{"formula": "Li2AlInSe4", "sg": "I-4, No. 82", "xc": "PBEsol", "second-order elastic constant C13 [GPa]": 31.98, "second-order elastic constant C33 [GPa]": 49.84, "second-order elastic constant C44 [GPa]": 22.88, "Hill-averaged Poisson ratio": 0.317, "polycrystalline longitudinal sound velocity [km/s]": 3.734, "speed of sound (shear waves, polycrystal) [km/s]": 1.933}
{"formula": "β-HfMo2O8", "case": "(001) in-plane biaxial strain of +2%", "xc": "r2SCAN", "ΔE vs. the undeformed cell [meV per atom]": 6.152, "average in-plane normal stress (+ tensile, − compressive) [GPa]": 3.648}
{"formula": "Li3Au4Zn", "sg": "P4/mmm", "xc": "GAM", "remark": "doubtful: it relaxed to a cell whose proportions differ from the given one's by over 8%", "heat of formation [eV per atom]": -0.29}
{"formula": "Ba2AuP", "sg": "Fm-3m, No. 225", "case": "(111) in-plane biaxial strain of +0.75%", "xc": "r2SCAN", "remark": "without LO-TO splitting", "highest Γ-point phonon frequency [cm^-1]": 144}
{"formula": "In6AsP2Sb3", "sg": "C2/m, No. 12", "xc": "PBEsol", "remark": "without LO-TO splitting", "highest Γ-point phonon frequency [cm^-1]": 230}
{"formula": "Rh5Pt", "sg": "P4/mmm, No. 123", "xc": "vdW-DF2", "mean density of states in a window of roughly ±0.4 eV centred on E_F [states/eV per atom]": 1.772}
{"formula": "Pt4AsP6N", "sg": "P1", "xc": "HSE06", "calculated E_gap [eV]": 0.50}
{"formula": "InAsO4", "sg": "Cmcm, No. 63", "xc": "r²SCAN+rVV10", "hole eff. mass (directional harmonic avg.) [m₀]": 1.663}
{"formula": "W4Cr", "sg": "I4/m, No. 87", "xc": "r2SCAN", "remark": "without LO-TO splitting", "highest Γ-point phonon frequency [cm^-1]": 284}
{"formula": "SrHOBr", "sg": "P6_3mc, No. 186", "xc": "r²SCAN+D3(BJ)", "minimum optical phonon frequency ω_min at the Γ point (imaginary modes negative) [cm^-1]": 40.00, "relative permittivity ε_r (electronic contribution, averaged over directions)": 2.884, "directionally averaged long-wavelength refractive index": 1.698, "birefringence (n_e − n_o)": -0.005}
{"formula": "Rb2TlTaSe4", "sg": "I-42m, No. 121", "xc": "rev-vdW-DF2", "minimum optical phonon frequency ω_min at the Γ point (imaginary modes negative) [cm^-1]": 35.11}
{"formula": "Sn2PbSi", "sg": "P-6m2, No. 187", "xc": "HSE12s", "mean density of states in a window of roughly ±0.2 eV centred on E_F [states/eV per atom]": 0.148}
{"formula": "L12 Pt3Cd", "case": "at the lattice parameters of Pt3In", "xc": "LDA", "minimum optical phonon frequency ω_min at the Γ point (imaginary modes negative) [cm^-1]": 114.0}
{"formula": "Sc4PAsBiSb", "sg": "P2/m, No. 10", "xc": "r2SCAN", "remark": "without LO-TO splitting", "highest Γ-point phonon frequency [cm^-1]": 286}
{"formula": "Ga3B2P5", "sg": "Imm2, No. 44", "xc": "r2SCAN", "hole eff. mass (directional harmonic avg.) [m₀]": 0.368, "highest phonon frequency at q = 0 for the cell used in the calculation [cm^-1]": 693.0}
{"formula": "Nb4N4S3O", "sg": "P1", "xc": "MACE-MPA-0 (machine-learned potential)", "Debye temperature Θ_D from the average sound velocity [K]": 378.5}